Mg2Nb2O7(010) surface (C2/m, #12), 8.7 Å film by r²SCAN → ionization energy 7.4 eV
NiAs-type SV (P63/mmc, #194) by r²SCAN → lattice constant a 3.176 Å, lattice constant c 6.067 Å, density 5.202 g/cm³, mean distance to the nearest neighbour 2.380 Å, mean distance from V to its 6 nearest neighbours 2.380 Å; vs measured: a = 3.34, c = 5.785 Å (NiAs type), density 4.89 g/cm³ (hexagonal, theoretical density)
InPt4 (Imma, #74) by GGA-PBEsol → energy of formation -0.2 eV/atom
AlCGaTi6 (F-43m, #216) by rev-vdW-DF2 (remark: doubtful: it includes the strain energy of another functional's geometry) → energy of mixing from Ti6Ga2C and Ti6Al2C in the Fm-3m structure 1.183 meV/atom